First-principles data

Task: estimate the GGA-PBE result for rhombohedral Al4C3 (+0.8% biaxial strain in the (0001) plane).
Answer: hole mass (harmonic mean over directions) 0.711 m_e, energy relative to the unstrained cell 1.892 meV/atom and mean in-plane stress, positive in tension 3.235 GPa

Task: estimate the GGA-PBE result for Ta2NbPO10 [Amm2] (remark: doubtful).
Answer: hole mass (harmonic mean over directions) 2.329 m_e

Task: estimate the GGA-PBE result for triclinic Hf2Sn2SeS7 [P1] (remark: doubtful: the gap is so narrow that the bands may be inverted).
Answer: hole mass (harmonic mean over directions) 0.469 m_e

Task: estimate the vdW-DF2 result for rhombohedral GeTiO3 [R-3] (-3% biaxial strain in the (0001) plane).
Answer: hole mass (harmonic mean over directions) 0.749 m_e, energy relative to the unstrained cell 17.40 meV/atom and mean in-plane stress, positive in tension -6.455 GPa

Task: estimate the WC result for NaLiIr2O4 [P2/m] (remark: doubtful).
Answer: hole mass (harmonic mean over directions) 2.300 m_e

Task: estimate the GGA-PBE result for monoclinic Pb2YTaS6 [C2/m] (remark: doubtful).
Answer: hole mass (harmonic mean over directions) 0.513 m_e

Q: What does GGA-PBEsol give for monoclinic Ga8P5As3 [Pm]?
A: The hole mass (harmonic mean over directions) is 0.165 m_e.

Task: estimate the DFT-LDA result for orthorhombic GeSi2O6 [C222] (remark: doubtful).
Answer: hole mass (harmonic mean over directions) 3.061 m_e

Q: What does GGA-PBEsol give for tetragonal ZrTiO4 [P4/nbm] (remark: doubtful)?
A: The hole mass (harmonic mean over directions) is 2.838 m_e.

Q: What does GGA-PBEsol give for In2SiGeO7 [Cm] (+0.8% uniaxial strain along [001]) (remark: doubtful)?
A: The hole mass (harmonic mean over directions) is 2.411 m_e.

Task: estimate the GGA-PBE result for LiInSeTe [I212121] (-0.75% biaxial strain in the (001) plane).
Answer: hole mass (harmonic mean over directions) 0.393 m_e, energy relative to the unstrained cell 0.373 meV/atom and mean in-plane stress, positive in tension -0.238 GPa

Task: estimate the GGA-PBEsol result for orthorhombic Ba3ZrTi2O9 [Amm2] (+2% biaxial strain in the (001) plane, other dimensions held) (remark: doubtful).
Answer: hole mass (harmonic mean over directions) 1.425 m_e

Q: What does LDA+U give for Pb3SnTi2O9 [Pmm2] (remark: doubtful)?
A: The hole mass (harmonic mean over directions) is 0.542 m_e.

Q: What does optB88-vdW give for orthorhombic CsAlSeTe [Fmmm] (+1.5% uniaxial strain along [010])?
A: The hole mass (harmonic mean over directions) is 0.603 m_e, the energy relative to the unstrained cell is 0.561 meV/atom and the uniaxial stress, positive in tension is 0.343 GPa.

Q: What does PBE+U give for orthorhombic HfTi2GeO8 [Imm2]?
A: The hole mass (harmonic mean over directions) is 1.936 m_e.

Q: What does PW91 give for BaPbHf2O6 [I4mm] (remark: doubtful)?
A: The hole mass (harmonic mean over directions) is 1.160 m_e.

Q: What does GGA-PBE give for monoclinic BaSrHfTiO6 [Cm] (+2% uniaxial strain along [001], other dimensions held) (remark: doubtful)?
A: The hole mass (harmonic mean over directions) is 1.474 m_e.

Task: estimate the PBE+D3(BJ) result for trigonal In4ClI3 [P3m1] (remark: doubtful: the gap is so narrow that the bands may be inverted).
Answer: hole mass (harmonic mean over directions) 0.972 m_e

Q: What does PW91 give for Ge2N2O [Cmc21] (+1% biaxial strain in the (001) plane)?
A: The hole mass (harmonic mean over directions) is 1.583 m_e.

Task: estimate the rSCAN result for monoclinic Sn2Pt2S7Se [Cm].
Answer: hole mass (harmonic mean over directions) 0.754 m_e

Task: estimate the GGA-PBEsol result for orthorhombic Li3PS2Se2 [Fmm2] (-4.5% uniaxial strain along [001]).
Answer: hole mass (harmonic mean over directions) 1.125 m_e

Task: estimate the GGA-PBEsol result for orthorhombic Sn2GeSiO8 [Cmm2] (-1.2% biaxial strain in the (010) plane).
Answer: hole mass (harmonic mean over directions) 1.470 m_e, energy relative to the unstrained cell 6.009 meV/atom and mean in-plane stress, positive in tension -7.483 GPa

Q: What does GGA-PBE give for trigonal LaBiAl2O6 [P-3m1]?
A: The hole mass (harmonic mean over directions) is 1.998 m_e.

Task: estimate the GGA-PBE result for trigonal KAgCl2 [P-3m1].
Answer: hole mass (harmonic mean over directions) 1.537 m_e

Q: What does GGA-PBE give for trigonal AlGa3N4 [P3m1] (-2.25% uniaxial strain along [11-20], other dimensions held)?
A: The hole mass (harmonic mean over directions) is 0.534 m_e.

Q: What does GGA-PBE give for trigonal Zn3SSeTe [P3m1] (+0.75% biaxial strain in the (0001) plane)?
A: The hole mass (harmonic mean over directions) is 0.209 m_e, the energy relative to the unstrained cell is 0.745 meV/atom and the mean in-plane stress, positive in tension is 0.800 GPa.

Q: What does revPBE+D3(BJ) give for CsSrCl3 [P1] (on the lattice of CsSrBr3) (remark: doubtful)?
A: The hole mass (harmonic mean over directions) is 3.324 m_e.

Q: What does GGA-PBEsol give for CaSrTi2O6 [Pmm2] (-1.5% biaxial strain in the (001) plane) (remark: doubtful)?
A: The hole mass (harmonic mean over directions) is 1.367 m_e.

Task: estimate the GGA-PBEsol result for Ge6SiO8 [P63mc] (remark: doubtful).
Answer: hole mass (harmonic mean over directions) 3.157 m_e

Q: What does DFT-LDA give for orthorhombic Ga2AlN3 [Cmc21] (-0.8% biaxial strain in the (001) plane)?
A: The hole mass (harmonic mean over directions) is 0.596 m_e.

Q: What does r²SCAN give for AsB3O6 [C2]?
A: The hole mass (harmonic mean over directions) is 3.321 m_e.

Task: estimate the r²SCAN result for monoclinic Sn3GeS4 [Cm].
Answer: hole mass (harmonic mean over directions) 0.317 m_e